First-principles data

* amorphous Al₂O₃ with 7.2 OH/nm², reaction [C2H3O2]* + MoO2Br2 → Br* + [C2H3O2]MoO2Br* at a full inhibitor layer of acetic acid (bound by AcOH + OH* → C2H3O2* + H2O; 5.4 per nm²), 1.11 nm² slab cell, gas phase at 10 Pa: transition-state theory on rev-vdW-DF2//r2SCAN+rVV10 (remark: not checked against measurements; from a constrained structure, not a true saddle; one patch of a glass that a learned potential made; the reference layer relaxed to a lower form; the slab has a lower form; with estimated vibrations) log10 of the rate constant of the reaction from the adsorbed state in s⁻¹ (400 °C) 2.6
* orthorhombic ordered Hf₀.₅Zr₀.₅O₂ (Cmmm), Ti_Zr defect: r2SCAN with HSE06 band edges (remark: this method missed its lab check on levels) zero phonon line (hole capture at charge -1) 3.85 eV, relaxation energy (hole capture at charge -1) 0.96 eV, mean phonon energy (hole capture at charge -1) 76 meV, lower bound on the Huang Rhys factor (hole capture at charge -1) 12.7, classical barrier to nonradiative capture (hole capture at charge -1) 2.18 eV, emission width at 300 K (hole capture at charge -1) 0.67 eV
* (325̄2) twin interface in WC with the WC-type structure: DFT-r2SCAN (remark: not checked against measurements) work of separation 5.18 J/m²
* glassy InGaZnO₄, 11 O atoms (those within 4 Å of the defect) at interstitial H (charge -1; as H on metal; nearest metals Zn at 1.7 Å, Zn at 1.7 Å, Ga at 2.2 Å, In at 2.8 Å and In at 3.0 Å): DFT-r2SCAN (remark: not checked against measurements; a learned potential made the glass; usually not the lowest form at this charge; without the cell's charged background, about 0.2 eV higher per unit of positive charge) mean initial-state O 1s binding-energy shift (relative to the same atoms without the defect) -0.23 eV
* clean Si(001)-2×1, reaction SiCl2(g) → SiCl2* (addition to dangling bonds; the Si atom bridges the two sites) at neighbouring atoms of two dimers in one row (bare Ge and bare Ge), 2.36 nm² cell: RPBE//r2SCAN+rVV10 (remark: not checked against measurements; a state with two lone dangling bonds may have a lower, spin-polarized form) reaction energy (from the separated reactants to the product) -1.15 eV
* polar orthorhombic (Pca21) ZrO2, (001) film at +3% biaxial strain, single domain, axis 1 the long one and 3 along the polarization as counted from fluorite: r2SCAN+rVV10 (remark: not checked against measurements) piezoelectric constant d33,f of a clamped film (along its normal) -7.84 pm/V
* gas-phase ion-pair formation e⁻ + ZrMeCl2 → ZrMeCl⁺ + Cl⁻ + e⁻: PBE0-D3(BJ)//ωB97X-D3(BJ) (remark: not checked against measurements) thermochemical threshold energy at 0 K 8.45 eV
* Ge-N cleavage by F⁻(aq) in Ge(OH)₃-NH₂ (oxidized Ge nitride surface, cluster model), with 3 extra explicit water molecules and 1 M etchant, via an associative route: ωB97M-V/SMD//B3LYP-D4 (remark: this method missed its lab check) electronic energy of the reactant complex relative to the separated reactants -60.8 kJ/mol, electronic energy of the first transition state relative to the separated reactants (Ge-F forms) -46.5 kJ/mol, electronic energy of the first intermediate relative to the separated reactants (adduct) -68.9 kJ/mol, electronic energy of the second transition state relative to the separated reactants (H transfer) -34.4 kJ/mol, electronic energy of the second intermediate relative to the separated reactants (adduct) -49.0 kJ/mol, electronic energy of the third transition state relative to the separated reactants (H transfer) -40.4 kJ/mol
* acid hydrolysis of the Si–O bond in Si(OH)₃-OSn(OH)₃ (tin silicate cluster model) with H₃O⁺ in aqueous solution, with 3 extra explicit water molecules and 1 M etchant, via an associative route: ωB97M-V/SMD//B3LYP-D4 (remark: this method missed its lab check; includes the metal's uptake of water; the metal may hold too few waters; forms with a further bridge, which can be much lower, were left out) electronic energy of the reactant complex relative to the separated reactants -125.5 kJ/mol, electronic energy of the first transition state relative to the separated reactants (Si-O forms) -73.7 kJ/mol, electronic energy of the first intermediate relative to the separated reactants (adduct) -77.0 kJ/mol, electronic energy of the second transition state relative to the separated reactants (H transfer) -63.2 kJ/mol, electronic energy of the second intermediate relative to the separated reactants (adduct) -90.1 kJ/mol, electronic energy of the third transition state relative to the separated reactants (Si-O breaks) -82.6 kJ/mol
* AbA BcB AbA polytype of 3-layer WSe₂, sites labeled bottom to top, uppercase for anions, external vertical electric field D/ε0, upward taken as positive, frozen geometry: HSE06 on r2SCAN+rVV10 geometries (remark: not checked against measurements) out-of-plane electronic polarizability per area over ε0 (slope of the potential step against the field) 16.50 Å
* organosilicate glass (SiCOH) with CH3/Si = 2/3 (Si₂₇C₁₈O₄₅H₅₄ model), one Xe atom: rev-vdW-DF2 on r2SCAN+rVV10 geometries (remark: not checked against measurements; the glass is a bond-switching model; in some cells the top is approximate, as no saddle converged, or one of the path's saddles is unconfirmed, so the barrier may be too low, or a lower path may be missing) barrier to permeation (highest point of the easiest path through the glass, relative to the free gas, median over 5 cells) 0.52 eV, barrier to diffusion (highest point of the easiest path through the glass, relative to the lowest site, median over 5 cells) 0.72 eV
* amorphous mixed oxide of indium, gallium and zinc in the atomic proportions 1:1:2, Zn atom (with a share of the trapped electrons; neighbours O at 1.95, 2.03 and 2.03 Å; nearest metal Zn at 2.40 Å; 1.72 Å from the defect) at an O vacancy (charge 0; the missing O was bonded to 1 In, 1 Ga and 2 Zn; nearest metals Zn at 1.6 Å, Zn at 1.7 Å, In at 2.1 Å, Ga at 2.9 Å and Ga at 3.7 Å): HSE06 on r2SCAN geometries (remark: such values missed their lab check; a learned potential made the glass; includes a lasting rearrangement of the glass) quadrupole coupling C_Q of ⁶⁷Zn -9.0 MHz, field-gradient asymmetry η 0.66
* gaseous La(iPr-fmd), name: (N,N'-diisopropylformamidinato)lanthanum: ωB97X-D3(BJ) (remark: a ground state's spin is unsure) La-N distance (center to ligand) 2.420 Å, N-La-N angle 56 degrees
* Si, Ge_Si-V_Si complex, charge state -1, total spin 3/2, approximate point group C3v: DFT-HSE06 (remark: the ground state is unsure) net spin on all the Ge atoms 0.30 electrons, net spin on all the Si atoms 2.70 electrons
* reaction CF₃COF(g) + e⁻ → CF₂CFO⁺(g) + F(g) + 2e⁻, parent molecule: trifluoroacetyl fluoride: B2GP-PLYP-D3(BJ)//ωB97X-D3(BJ) (remark: this method's mean absolute error is over its lab check's limit) thermochemical threshold energy at 0 K 14.42 eV
* clean m-HfO₂(1̄11), F atom (bonded to Hf of the surface) of reacted ClF3 (split into ClF (on O) and 2 × F (on Hf)), adsorption density 0.76 nm⁻²: PBEsol ΔSCF on r2SCAN+rVV10 geometries (remark: its lab check passed, but had no case like this; other products may be lower) core-level F 1s binding energy (from the vacuum level of the adsorbate-free surface, calibrated to one measured line) 689.81 eV
* α-cristobalite SiO2(101) with 4.9 single silanols per nm², etch step (*NH)(*O)2SiF + HF(g) + HF(g) → (*O)2SiF2···*NH2 + HF(g) (HF adding across the Si-N back bond, with a second HF as the proton's relay; NH in place of one of the site's O neighbours), 1.63 nm² cell: ωB97M-V//r2SCAN+rVV10 with a CCSD(T) cluster correction (remark: not checked against measurements; a better way to the gas may need less) desorption energy of the gaseous product 0.44 eV
* gas-phase reaction Si(nBu)F3 → SiF3 + nBu: a collision-limit estimate on CCSD(T)//PBE0-D3(BJ) (remark: not checked against measurements) log10 of an upper bound on the high-pressure rate constant in s⁻¹ (200 °C) -25.4, log10 of an upper bound on the high-pressure rate constant in s⁻¹ (300 °C) -17.5, log10 of an upper bound on the high-pressure rate constant in s⁻¹ (400 °C) -11.9
* C15 MgCu₂, r2SCAN-relaxed structure: HSE06 + Boltzmann transport with a constant mean free path (remark: the same calculation in r2SCAN missed its lab check) ordinary weak-field Hall coefficient at 295 K (negative if electron-like) -1.17 ×10⁻¹⁰ m³/C
* amorphous mixed oxide of indium, gallium and zinc in the atomic proportions 2:3:1, Zn atom (bonded to 6 O; 3.32 Å from the defect) at interstitial H (charge -1; as H on metal; nearest metals Zn at 1.6 Å, Ga at 2.6 Å, Ga at 2.7 Å, Ga at 3.1 Å and Ga at 3.1 Å): LAK on r2SCAN geometries (remark: such values missed their lab check; a learned potential made the glass; usually not the lowest form at this charge) quadrupole coupling C_Q of ⁶⁷Zn 23.3 MHz
* amorphous mixed oxide of indium, gallium and zinc in the atomic proportions 10:1:1, Ga atom (bonded to 4 O; to 5 O without the defect; 2.37 Å from the defect) at an O vacancy holding one H (charge +1; as H on metal; the missing O was bonded to 2 In, 1 Ga and 1 Zn; nearest metals In at 2.1 Å, Zn at 2.2 Å, In at 2.2 Å, Ga at 2.4 Å and In at 3.6 Å): DFT-r2SCAN (remark: such values missed their lab check; a learned potential made the glass) quadrupole coupling C_Q of ⁷¹Ga 18.2 MHz, field-gradient asymmetry η 0.51
* R3m InGaZnO₄ with 25% of the Zn atoms replaced by Hf (3.1×10²¹ cm⁻³), Ga and Zn on separate crystal planes, periodically arranged neutral dopants, cell fixed to the undoped r2SCAN one, spin-orbit interaction omitted: TASK on r2SCAN geometries (remark: the same calculation in HSE06 missed its lab check) rise of the absorption edge (undoped host with as many electrons in rigid bands) 2.625 eV, optical effective mass (undoped host with as many electrons in rigid bands) 0.783 m_e, unscreened plasma energy (undoped host with as many electrons in rigid bands) 3.29 eV
* the reaction SiH2I2* → SiHI2* + H* on Si-terminated hexagonal MoSi2(10-11): rev-vdW-DF2 (remark: this method missed its lab check; the saddle is mainly another motion than the bond's breaking; further bonds break past the saddle) activation barrier from the adsorbed reactant 0.18 eV, energy of the transition state relative to the gas-phase reactant -0.46 eV
* gaseous V(OMe), name: methoxovanadium: ωB97M-V without VV10//ωB97X-D3(BJ) (remark: not checked against measurements) mean static electronic polarizability 14.5 Å³
* α-Ga2O3 (R-3c), As on O's site: DD-RSH-CAM (remark: the host's gap may be too wide; this method missed its lab check) transition level above valence band (+1/-1) 4.31 eV, transition level below conduction band (+1/-1) 1.59 eV
* one Rh atom on defect-free freestanding single-layer 1H-MoS₂: HSE06+rVV10 on r2SCAN+rVV10 geometries (remark: the same calculation in r2SCAN+rVV10 missed its lab check) binding energy (at its deepest site, against the free atom, positive if bound) 2.64 eV, energy relative to the free atom (at the transition state for passing through) 1.19 eV
* a free-standing (101) film of 6 cation layers cut from tetragonal (P42/nmc) HfO2, indexed on a 3.6 × 3.6 × 5.2 Å cell, 1×2 cell, bare, doped with 2 Al for Hf and 1 O vacancy per 89 Å² cell, dopants in the second cation layer: r2SCAN+rVV10 (remark: not checked against measurements; the doped film is only metastable) mean effective coordination number of Al 4.0, mean bond length of Al 1.809 Å, mean Bader charge of Al 2.50 e, shortest distance from Al to Al 5.99 Å, shortest distance from Al to O vacancy 2.22 Å, mean change in the bond vectors far from the dopants 0.04 Å
* interstitial O₂ molecule in amorphous In-Ga-Zn oxide (In:Ga:Zn = 5:1:3), at a site beside a void where it rests at charge -1 as a superoxide ion, with O bonded to In at 2.46 Å, and O bonded to Zn at 2.09 Å, Zn at 2.16 Å, Fermi level at the conduction band minimum, against O2 gas: DFT-HSE06 (remark: a learned potential made the glass; not checked against measurements, and a related check on crystals missed; without dispersion; one site in one model) formation energy (charge -1) 0.49 eV, formation energy (charge -2) 0.29 eV
* third transition state in the aqueous cleavage of the Ge-N bond of Ge(OH)3-NHGeH3 (a cluster model of germanium oxynitride) by acid hydrolysis with H3O⁺, 3 further explicit waters, etchant at 1 mol/L, associative path; at this point: Ge-N breaks and 2 H transfers: ωB97M-V/SMD//B3LYP-D4 Ge-N Wiberg bond order (bond to the leaving group) 0.07, intrinsic atomic orbital charge on the central Ge 1.78 e, intrinsic atomic orbital charge on the leaving N -0.95 e
* the gas-phase ion-pair formation e⁻ + GeCl2(OH)2 → GeCl(OH)2⁺ + Cl⁻ + e⁻: CCSD(T)//ωB97X-D3(BJ) (remark: not checked against measurements) thermochemical threshold energy at 0 K 8.44 eV
* tetragonal La-Cu-Al compound LaCuAl₃ (I4mm), r2SCAN-relaxed structure: DFT-HSE06 ballistic conductance per area (across the (001) plane) 0.323 ×10¹⁵ S/m², ballistic conductance per area (across the (100) plane) 0.399 ×10¹⁵ S/m², ballistic conductance per area (across the (110) plane) 0.369 ×10¹⁵ S/m², ballistic conductance per area (across the (101) plane) 0.398 ×10¹⁵ S/m², ballistic conductance per area (across the (111) plane) 0.371 ×10¹⁵ S/m²
* gaseous VO2(OH)⁺, doublet, cation of: hydroxodioxovanadium: ωB97X-D3(BJ) zero-point energy 0.524 eV, lowest harmonic wavenumber 195 cm-1, highest harmonic wavenumber 3771 cm-1